Computed values

H abstraction from adsorbed SiH3OC(CH3)(CHC(CH3)(O)), giving SiH2OC(CH3)(CHC(CH3)(O))* + H*, on Si-terminated NiSi2(111); r²SCAN+rVV10//rev-vdW-DF2 (remark: the same calculation in rev-vdW-DF2 missed its lab check); TS energy vs. gas-phase reactant -1.23 eV
elementary step CH3CHO* + * → CH3CO* + H* on Ru(10-15); harmonic transition-state theory on rev-vdW-DF2 (remark: this method missed its lab check on barriers); log10(k1/s⁻¹), forward step, T = 200 °C 12.9; log10(k1/s⁻¹), forward step, T = 300 °C 13.1; log10(k1/s⁻¹), forward step, T = 400 °C 13.1; log10 of the site-normalized backward rate constant in s⁻¹ at unit coverages, 300 °C 9.2; log10 of the reaction probability per incident gas molecule at 300 °C 0.0
bare Mo(110) slab, C atom (in C6H6N; bonded to H and 2 C, and to Mo of the surface; C-C 1.43 to 1.46 Å, C-surface Mo 2.25 Å; one of 2 alike) of the adsorbed product of the step aniline → NHPh* + H* (aniline dissociates at a bond to H), surface coverage 0.89 nm⁻²; PBEsol ΔSCF on r²SCAN+rVV10 geometries (remark: its lab check passed, but had no case like this; the product may have lower forms); Fermi-referenced C 1s XPS binding energy calibrated to a single measured peak 284.06 eV
amorphous InGaZnO4 of low density (5.53 g/cm³), O atom (bonded to 2 Ga and 1 Zn; 2.72 Å from the defect) at interstitial H (charge +1; as a hydroxyl; nearest metals Zn at 2.5 Å, Ga at 2.7 Å, In at 2.8 Å, Zn at 2.9 Å and Zn at 3.0 Å); r²SCAN (remark: not checked against measurements; a learned potential made the glass; without the cell's charged background, about 0.2 eV higher per unit of positive charge; with the core hole its sign may differ); initial-state chemical shift of the O 1s binding energy from its mean in the defect-free film -0.37 eV; defect-induced initial-state shift in the O 1s binding energy of the same atom 0.23 eV
cuprous oxide in Pn-3m, #224, substitutional ruthenium impurity at the copper site; r²SCAN with HSE06 band edges (remark: such peaks were too low in GaN); luminescence band maximum for radiative capture of an electron by the defect with charge +1 0.97 eV
InMe3 adsorbed on Ge(100)-(2×1), with one H on each dimer atom, coverage 0.78 per nm², intact; ωB97M-V//r²SCAN+rVV10 (remark: not checked against measurements; at best metastable, as a reacted form is lower in r2SCAN+rVV10); E_ads (negative for stable adsorption) -0.60 eV
MgPt5P in P4/mmm, #123, relaxed using the r2SCAN functional; r²SCAN + Boltzmann transport with a constant mean free path (remark: not checked against measurements); orbital MR (B ⊥ I, Bλ = 100 T nm, three-axis average) 1.3 %; orbital MR (B ⊥ I, Bλ = 1000 T nm, three-axis average) 29 %; longitudinal orbital magnetoresistance Δρ/ρ at Bℓ = 100 T nm, averaged over three axes 0.36 %; longitudinal orbital magnetoresistance Δρ/ρ at Bℓ = 1000 T nm, averaged over three axes 12 %
single N-for-O substitution in amorphous-phase Ga2O3, O site originally coordinated by three Ga atoms at 1.90, 1.90 and 1.98 Å; HSE06 (relaxed in HSE06) (remark: a learned potential made the glass; not checked against measurements, and a related check on crystals missed; one site in one model); defect correlation energy U_eff 0.60 eV
a-Al2O3 (7.2 OH/nm²), reaction [C6H5S]* + MoO2Cl2 → Cl* + [C6H5S]MoO2Cl at a full inhibitor layer of benzenethiol (bound by PhSH + OH* → C6H5S* + H2O; 2.7 per nm²), in-plane cell area 1.11 nm²; optB88-vdW//r²SCAN+rVV10 (remark: not checked against measurements; from a constrained structure, not a true saddle; one patch of a glass that a learned potential made; the slab has a lower form); TS energy relative to separated reactants -1.02 eV; transition-state energy relative to the adsorbed state 0.22 eV
gaseous BiCl2(hmds), hmds: bis(trimethylsilyl)amido; PBE0-D3(BJ); Bi-Cl internuclear separation (center-ligand) 2.455 angstrom; Bi-N internuclear separation (center-ligand) 2.106 angstrom; q_IAO of the central Bi 1.17 e; Bader charge of the central Bi atom 1.57 e
amorphous In-Ga-Zn oxide (In:Ga:Zn = 10:1:1), metal with the most spin at an O vacancy (charge +1); LAK on r²SCAN geometries (remark: not checked against measurements; a learned potential made the glass; the isotropic part lacks core polarization; such forms are almost never the stable ones; some sites may ionize in a larger cell; some sites ionize in HSE06); isotropic ¹¹⁵In hyperfine coupling (mean over 6 sites where that is In) 2913 MHz; minimum ¹¹⁵In a_iso across the 6 sites where that metal is indium 1476 MHz; ¹¹⁵In isotropic hyperfine constant A_iso (highest of the 6 sites at which that atom is In) 4710 MHz; scatter (1σ) of the isotropic ¹¹⁵In hyperfine coupling (over 6 sites where that is In) 1132 MHz; isotropic ¹¹⁵In hyperfine coupling (mean over the 3 sites where it's bonded to 3 O) 3769 MHz; isotropic ¹¹⁵In hyperfine coupling (mean over the 3 sites where it's bonded to 4 O) 2057 MHz
Si(NCO)4(ads) on clean Cu(111), undissociated, 1.14 molecules/nm²; r²SCAN+rVV10; d_min(N_ads···Cu_surf), nonbonded 3.00 angstrom
hydroxylated α-cristobalite SiO2(101) (single silanols, 4.9 OH/nm²), band of the O-H stretch of hydrogen-bonded OH bonded to Mo (one mode per cell) at the reacting site after the step O-MoCl4* + H2O → O-MoCl3(OH)* + HCl (earlier: MoCl5 binds at O-H and loses Cl as HCl), 1.6 nm² per periodic cell; r²SCAN+rVV10 (remark: not checked against measurements; the product may have lower forms); infrared intensity I⊥ (per cell, field perpendicular to the surface plane) 140 km/mol
fcc aluminum, substitutional platinum dopant; PBEsol (remark: this method missed its lab check); relaxation volume -6.9 Å³; strain derivative of the formation energy under tensile biaxial strain in the (111) plane 39 meV/%; ∂E_form/∂ε for [100] uniaxial loading with free lateral relaxation, tensile strain positive 11 meV/%
gaseous RuH(CO), name: carbonylhydridoruthenium; CCSD(T)//ωB97X-D3(BJ) (remark: not checked against measurements); vertical ionisation energy (VIE) 8.18 eV; adiabatic IE 8.05 eV; vertical EA 0.92 eV
Rh(CH3C(O)CC(CH3)O)(CO)2(ads) on RhAl(110) (Al/Rh termination); rev-vdW-DF2; Bader net charge Q_ads -1.93 e; change in work function due to adsorption of one adsorbate per 1.77 nm² -0.20 eV; highest unscaled harmonic adsorbate frequency ω_max 3075 cm^-1